Computed values

DD-RSH-CAM predicts that Pd on Al's site in In3AlAs4 in P-43m (an ordered alloy) (remark: spin-orbit coupling matters here, and is left out; less sure for a partly filled d or f shell) has a transition level above valence band (+1/0) of 0.24 eV, a transition level below conduction band (+1/0) of 0.91 eV, a transition level above valence band (0/-1) of 0.60 eV and a transition level below conduction band (0/-1) of 0.56 eV. HSE06 predicts that a Ni_i center in α-arsenic telluride in #12 (remark: a lower state may be missing; spin-orbit coupling matters here, and is left out; less sure for a partly filled d or f shell; this method missed its lab check) has a transition level above valence band (+1/0) of 0.22 eV and a transition level below conduction band (+1/0) of 0.52 eV. HSE06 gives Au on Si's site next to Ga on Si's site in diamond cubic Si in Fd-3m (in its lowest form at each charge) (remark: the spin is unsure) a transition level above valence band (0/-1) of 0.67 eV, a pressure coefficient of the transition level's height above the valence band (0/-1) of -4 meV/GPa and a pressure coefficient of the transition level's depth below the conduction band (0/-1) of -14 meV/GPa. HSE06 predicts that a N_Se center in 2H-tungsten diselenide (M_tot = 1 μ_B at q = 0, M_tot = 0 μ_B at q = -1) has a transition level above valence band (0/-1) of 0.33 eV and a transition level below conduction band (0/-1) of 1.10 eV. DD-r2SCAN predicts that an Y_Zr center in ordered Hf0.5Zr0.5O2 in #7 (M_tot = 2 μ_B at q = +1, M_tot = 1 μ_B at q = 0) (remark: the same atoms are lower as another defect; the host itself traps this carrier about as well) has a transition level above valence band (+1/0) of 0.83 eV and a transition level below conduction band (+1/0) of 5.50 eV. HSE06 predicts that Ga on Si's site next to O on C's site in 4H-SiC in P63mc (in its lowest form at each charge) (remark: not checked against measurements) has a transition level above valence band (0/-1) of 2.93 eV, a pressure coefficient of the transition level's height above the valence band (0/-1) of 11 meV/GPa and a pressure coefficient of the transition level's depth below the conduction band (0/-1) of -9 meV/GPa. HISS predicts that Mg on Ge's site in α-quartz GeO2 in P3121 (net spin 0 μB at charge 0 and 1 μB at charge -1, in a metastable form at charge -1) (remark: it has rearranged away from the named sites; this method missed its lab check) has a transition level above valence band (0/-1) of 6.28 eV and a transition level below conduction band (0/-1) of 0.64 eV. DD-r2SCAN gives Ca on Al's site next to Si on Al's site in wurtzite AlN in P63mc (in its lowest form at each charge) (remark: the spin is unsure; the pair may not be bound; not checked against measurements) a transition level above valence band (+2/+1) of 0.57 eV, a pressure coefficient of the transition level's height above the valence band (+2/+1) of -4 meV/GPa and a pressure coefficient of the transition level's depth below the conduction band (+2/+1) of 48 meV/GPa. DD-RSH-CAM gives a P_Al center in ordered In0.25Al0.75As in #215 (alloy with ordered site occupancies) (remark: a charge may not be stable) a transition level above valence band (-1/-2) of 2.15 eV and a transition level below conduction band (-1/-2) of 0.11 eV. As measured, ZnS (phase not stated) has a defect level below the conduction band of 0.5 eV (for In, donor, on Zn site) and a defect level below the conduction band of 0.5 eV (for In, donor, Zn site). HSE06 predicts that an In_Zn center in zinc-blende ZnS in #216 (remark: a lower state may be missing; a charge may not be stable; the host's gap may be too narrow; this method missed its lab check) has a transition level above valence band (+1/0) of 3.20 eV, a transition level below conduction band (+1/0) of 0.18 eV, a transition level above valence band (0/-1) of 3.25 eV and a transition level below conduction band (0/-1) of 0.13 eV. HSE06 gives N on O's site in rhombohedral LaAlO3 in R-3c (net spin 2 μB at charge +1 and 1 μB at charge 0) (remark: one charge is never the lowest (negative U); the spin is unsure) a transition level above valence band (+1/0) of 1.26 eV and a transition level below conduction band (+1/0) of 4.20 eV. r²SCAN gives an extra Ge atom in amorphous ZrO2 (mean over cells' lowest sites) (remark: not checked against measurements; a learned potential made the glass) a transition level above valence band (+4/+2) of 2.28 eV. HSE06 predicts that the Al_Si-O_N complex in sinoite (disilicon dinitride oxide) (most stable configuration of each charge state) (remark: not checked against measurements) has a transition level above valence band (+1/0) of 0.04 eV, a pressure coefficient of the transition level's height above the valence band (+1/0) of 9 meV/GPa and a pressure coefficient of the transition level's depth below the conduction band (+1/0) of 49 meV/GPa. DD-r2SCAN gives a Sc_Sn center in rutile tin dioxide in #136 (most stable configuration of each charge state) (remark: not checked against measurements) a transition level above valence band (0/-1) of 1.21 eV, a pressure coefficient of the transition level's height above the valence band (0/-1) of -5 meV/GPa and a pressure coefficient of the transition level's depth below the conduction band (0/-1) of 59 meV/GPa. HSE06 gives Ag on Nb's site in ferroelectric LiNbO3 in R3c (remark: less sure for a partly filled d or f shell; the host's gap is unsure) a transition level above valence band (-3/-4) of 2.90 eV and a transition level below conduction band (-3/-4) of 2.23 eV. G0W0 from r2SCAN + r2SCAN+rVV10 relaxation energies predicts that an Au_As center in α-arsenic triselenide (4e Wyckoff site, 3 Se neighbours, mean distance 2.43 Å) (remark: spin-orbit coupling matters here, and is left out; less sure for a partly filled d or f shell; a lower state may be missing; not converged with the cell's size; not checked against measurements) has a transition level above valence band (0/-1) of 0.85 eV. PBEsol on r2SCAN geometries gives interstitial Ga in densified vitreous SiO2 (mean of per-cell minimum-energy sites) (remark: not checked against measurements; the glass is a bond-switching model) a transition level above valence band (+3/+1) of 0.60 eV and a transition level above valence band (+1/0) of 4.44 eV. r2SCAN with HSE06 band edges predicts that an Au_i center in cubic lanthanum oxide in #206 (remark: a lower state may be missing; spin-orbit coupling matters here, and is left out; less sure for a partly filled d or f shell; r2SCAN misplaces the host's 4f levels; the carriers may be the host's own; the host's gap may be too narrow) has a transition level above valence band (+3/+1) of 1.15 eV and a transition level below conduction band (+3/+1) of 3.77 eV. r2SCAN+rVV10 on r2SCAN geometries gives interstitial Rh in amorphous CaMgSi2O6 (mean of per-cell minimum-energy sites) (remark: not checked against measurements; a learned potential made the glass) a transition level above valence band (+3/+2) of 1.28 eV, a transition level above valence band (+2/+1) of 1.97 eV, a transition level above valence band (+1/0) of 2.65 eV and a transition level above valence band (0/-1) of 2.91 eV. r²SCAN gives the Si_B-Si_B complex in zinc-blende boron nitride (most stable configuration of each charge state) (remark: the pair may not be bound; not checked against measurements) a transition level above valence band (+2/+1) of 3.38 eV, a pressure coefficient of the transition level's height above the valence band (+2/+1) of -1 meV/GPa and a pressure coefficient of the transition level's depth below the conduction band (+2/+1) of 5 meV/GPa. DD-RSH-CAM gives Pt on Al's site in Ga3AlP4 in P-43m (an ordered alloy) (remark: spin-orbit coupling matters here, and is left out; less sure for a partly filled d or f shell; a lower state may be missing; a charge may not be stable) a transition level above valence band (+1/0) of 0.83 eV, a transition level below conduction band (+1/0) of 1.55 eV, a transition level above valence band (0/-1) of 1.00 eV and a transition level below conduction band (0/-1) of 1.38 eV. r²SCAN predicts that a V_O center in cubic scandium oxide (M_tot = 0 μ_B at q = 0, M_tot = 1 μ_B at q = -1) (remark: one charge would lose its carrier to a band; this method missed its lab check) has a transition level above valence band (0/-1) of 4.54 eV and a transition level below conduction band (0/-1) of -0.10 eV. DD-r2SCAN gives the N_O-V_Zn complex in IGZO in #10 (ordered cation arrangement, O site bonded to 2 Ga and 2 Zn at 1.99 Å on average, net magnetization 2 μB (q = +1), 1 μB (q = 0)) (remark: one charge is never the lowest (negative U)) a transition level above valence band (+1/0) of 2.96 eV and a transition level below conduction band (+1/0) of 1.13 eV. DD-r2SCAN gives the Y_Hf-H_i complex in monoclinic hafnium oxide in #14 (most stable configuration of each charge state) (remark: not checked against measurements) a transition level above valence band (+1/0) of 0.77 eV, a pressure coefficient of the transition level's height above the valence band (+1/0) of 2 meV/GPa and a pressure coefficient of the transition level's depth below the conduction band (+1/0) of 6 meV/GPa. HSE06 gives Mo on Mg's site in MgZn3Se4 in P-43m (an ordered alloy) (remark: less sure for a partly filled d or f shell; the host's gap may be too narrow) a transition level above valence band (+2/+1) of 1.02 eV, a transition level below conduction band (+2/+1) of 1.62 eV, a transition level above valence band (+1/0) of 1.64 eV and a transition level below conduction band (+1/0) of 1.00 eV. r²SCAN gives the C_O-Zn_Al complex in corundum (alumina) (most stable configuration of each charge state) (remark: its two charges lie on unlike sites or axes; not checked against measurements) a transition level above valence band (+1/-1) of 2.42 eV, a pressure coefficient of the transition level's height above the valence band (+1/-1) of 5 meV/GPa and a pressure coefficient of the transition level's depth below the conduction band (+1/-1) of 45 meV/GPa. r2SCAN with HSE06 band edges gives a Cd_Y center in trigonal yttrium oxyfluoride (remark: the carriers may be the host's own; a charge may not be stable; the host's gap may be too narrow; this method missed its lab check) a transition level above valence band (-1/-3) of 6.12 eV and a transition level below conduction band (-1/-3) of 0.52 eV. G0W0 from r2SCAN + r2SCAN+rVV10 relaxation energies gives a Pt_Mo center in 2H-molybdenum diselenide (remark: spin-orbit coupling matters here, and is left out; less sure for a partly filled d or f shell; a charge may not be stable; a doubtful quasiparticle; not converged with the cell's size; not checked against measurements) a transition level above valence band (-1/-2) of 1.26 eV. HSE06 gives the P_Ge-Sb_Ge complex in germanium (M_tot = 0 μ_B at q = +2, M_tot = 1 μ_B at q = +1) (remark: one charge is never the lowest (negative U); the pair isn't bound at some charges) a transition level above valence band (+2/+1) of 0.48 eV and a transition level below conduction band (+2/+1) of 0.31 eV. HSE06 predicts that Cl on P's site in zinc-blende GaP in F-43m (net spin 0 μB at charge +2 and 1 μB at charge +1) (remark: one charge is never the lowest (negative U)) has a transition level above valence band (+2/+1) of 1.64 eV and a transition level below conduction band (+2/+1) of 0.62 eV. G0W0 from r2SCAN + r2SCAN relaxation energies gives an Er-for-C substitution in silicon carbodiimide nitride in Aea2, No. 41 (remark: an unsure finite-size correction; the host's gap may be too narrow; a doubtful quasiparticle; not converged with the cell's size; not checked against measurements; 4f levels left out) a transition level above valence band (+3/+2) of 1.64 eV. DD-r2SCAN gives the Ge_Zr-N_O complex in monoclinic zirconia (most stable configuration of each charge state) (remark: its two charges lie on unlike sites or axes; not checked against measurements) a transition level above valence band (+1/-1) of 2.54 eV, a pressure coefficient of the transition level's height above the valence band (+1/-1) of 12 meV/GPa and a pressure coefficient of the transition level's depth below the conduction band (+1/-1) of -10 meV/GPa.